Calculated properties

Calculations on a Zn_i center in Ge (ground-state structure at each charge state q) with r2SCAN meta-GGA (remark: one charge would lose its carrier to a band) yield a transition level above valence band (+2/+1) of -0.17 eV, a pressure coefficient of the transition level's height above the valence band (+2/+1) of 3 meV/GPa and a pressure coefficient of the transition level's depth below the conduction band (+2/+1) of 44 meV/GPa.
With ωB97M-V//ωB97X-D3(BJ), we obtain for the gas-phase reaction CoCp(CO)2 + Si(CH3)(OSiH3)3 → Co(CH3)(CO)2 + Si(OSiH3)3(cyclo[CHCHCHCHCH]) (second reactant: a molecular model of a methyl; surface modeled: a low-k organosilicate) (remark: not checked against measurements) a reaction enthalpy at 298 K of 204.5 kJ/mol, a Gibbs energy of reaction at 100 °C and 1 bar of 188.7 kJ/mol, a Gibbs energy of reaction at 200 °C and 1 bar of 184.9 kJ/mol, a Gibbs energy of reaction at 300 °C and 1 bar of 181.0 kJ/mol and a Gibbs energy of reaction at 400 °C and 1 bar of 177.2 kJ/mol.